K4H2ClBr (P2/m), +3% biaxial strain in the (001) plane / PBEsol+D3 / ΔE vs. the undeformed cell 3.501 meV atom⁻¹ / average in-plane stress (tensile positive) 0.661 GPa
CdNb₂O₆ (C2/m) / CHGNet 0.3.0 (machine-learned potential) (remark: without LO-TO splitting) / top zone-centre optical mode 828 cm^-1
InAl₃PSb₃ (R3m) / r²SCAN / harmonic average of the effective mass of holes over crystal directions 0.197 m₀
Ag₂MgGeS₂Te₂ (Fmm2) / LDA / mean density of states in a window of roughly ±0.2 eV centred on E_F 0.076 states/eV per atom
TaPt6Al (P4/mmm) / r2SCAN-L / mean density of states in a window of roughly ±0.2 eV centred on E_F 0.189 states/eV per atom
LiAuS (Cmcm) / LDA / calculated smallest direct gap 1.622 eV
CdLa₂SiO₆ (R-3) / SevenNet-l3i5 (machine-learned potential) (remark: without LO-TO splitting) / top zone-centre optical mode 696 cm^-1
Sr₂N₂Cl (C2/c) / PBEsol / cell volume per atom 19 Å³ per atom
Ca₂Si₃O₈ (C2/m) / SevenNet-0 (machine-learned potential) (remark: without LO-TO splitting) / top zone-centre optical mode 776 cm^-1
BaSr₄N₂S₂ (C2/m) / r²SCAN / cell volume per atom 26 Å³ per atom
MgLaZn₂In (I-4m2) / WC / mean density of states in a window of roughly ±0.2 eV centred on E_F 0.602 states/eV per atom
Hf2CN (I41/amd) / SevenNet-l3i5 (machine-learned potential) / cell volume per atom 12 Å³ per atom